DFT results

With r²SCAN+D3(BJ), we obtain for the C(O) defect (site 3 of 3) in Ru₂O₅ (C2/c, monoclinic) (substitution level 1/20) a density of states within about 0.4 eV of the Fermi energy of 0.566 states/eV per atom.
With HSE, we obtain for the V(N)× defect (site 1 of 3) in In₂GaN₃ (P-4m2, tetragonal) (48-atom host supercell) a calculated max. energy gap near E_F of 1.286 eV and a calculated energy gap between occupied and unoccupied states of 0.000 eV.